According to r2SCAN+rVV10, In4 Sb2 Se1 Sn1 (space group I-42m, tetragonal) has a ΔE_f of -0.24 eV per atom.
At the r²SCAN level, CoRh2Se4 (space group Fd-3m) shows a ΔE_f of -0.48 eV per atom.